DFT results

According to PET-MAD-S 1.6 (machine-learned potential), La2Zn2AlGa (space group #8) has an aggregate shear-wave velocity V_S of 2.219 km s⁻¹ and a θ_D from the mean sound velocity of 258.1 K.